1. chalcopyrite BeSiAs2 [I-42d]: r2SCAN+rVV10 density 4.13 g/cm³, energy above competing phases -118 meV/atom, cohesive energy 4.00 eV/atom
2. Zn16Zr15TiN32 [Pm, No. 6]: r2SCAN density 5.63 g/cm³, energy above competing phases 49 meV/atom, cohesive energy 5.24 eV/atom
3. NaSm3SiS7 [P63]: HSE06 density 4.74 g/cm³, energy above competing phases 32 meV/atom; vs experimental value: density 4.935 g/cm³ (hexagonal, single crystal, calculated from cell, X-ray)
4. TbIn3F6 [R3, No. 146]: r2SCAN density 5.02 g/cm³, energy above competing phases 174 meV/atom
5. In4Ga3Al3O12N2 [P-6m2, No. 187]: r2SCAN density 6.03 g/cm³, energy above competing phases 36 meV/atom, cohesive energy 5.12 eV/atom
6. Ba3Pb2Si3O11 [P-6]: r2SCAN density 5.43 g/cm³, energy above competing phases 18 meV/atom, cohesive energy 5.80 eV/atom
7. IrTaO4 [P-421m, No. 113]: r2SCAN density 10.69 g/cm³, energy above competing phases 84 meV/atom, cohesive energy 6.48 eV/atom
8. LiCu2VSe4 [P-42m, No. 111]: r2SCAN density 4.36 g/cm³, energy above competing phases 3 meV/atom, cohesive energy 3.78 eV/atom
9. PbPtSe3 [P21/m, No. 11]: r2SCAN+rVV10 density 8.74 g/cm³, energy above competing phases 165 meV/atom, cohesive energy 3.83 eV/atom, states at Fermi level 0.16 per eV per atom
10. Y2HPO2 [Cmcm]: r2SCAN+D4 density 4.62 g/cm³
11. La2ZnGeC6 [P-6m2, No. 187]: PBEsol density 5.60 g/cm³, energy above competing phases -29 meV/atom, states at Fermi level 0.20 per eV per atom
12. Cu2TiO3 [Pmmn, No. 59]: r2SCAN+U+rVV10 density 5.11 g/cm³, energy above competing phases 187 meV/atom
13. InTeBr [P3m1, No. 156]: r2SCAN+rVV10 density 4.83 g/cm³, energy above competing phases 37 meV/atom, cohesive energy 2.86 eV/atom
14. Ru3Ge4As3 [Im-3m, No. 229]: r2SCAN density 8.34 g/cm³, energy above competing phases 94 meV/atom, cohesive energy 4.53 eV/atom, states at Fermi level 0.02 per eV per atom
15. Al2GeO5 [Pnnm]: r2SCAN density 3.79 g/cm³, energy above competing phases 22 meV/atom, cohesive energy 5.90 eV/atom
16. GaAl3O6 [R3, No. 146]: r2SCAN density 4.67 g/cm³, energy above competing phases 10 meV/atom, cohesive energy 6.06 eV/atom